| crystal | symmetry | case | functional | remark | result |
|---|---|---|---|---|---|
| Pd8CuSi2 | Immm | (001) surface, 11.4 Å film | r2SCAN meta-GGA | - | mean distance to the nearest neighbour 2.488 Å; distance between the film's outermost nuclei 9.639 Å; shortest distance between two atoms 2.373 Å |
| TaWMo<sub>4</sub> | Cmmm | (100)-oriented surface, t<sub>film</sub> = 8.9 Å | DFT (PBEsol) | - | surface energy 3.2 J/m² |
| Ti<sub>6</sub>Ir<sub>7</sub>Al<sub>16</sub> | Fm-3m | neutral Al<sub>Ti</sub>, 29 atoms per supercell | MS-B86bl | - | density of states within about 0.4 eV of the Fermi level 0.475 states/eV per atom |
| Sc<sub>3</sub>O | R-3c | (10-10)-oriented surface, t<sub>film</sub> = 6.4 Å | SG4 | doubtful: it includes the strain energy of another functional's geometry | surface energy 1.3 J/m² |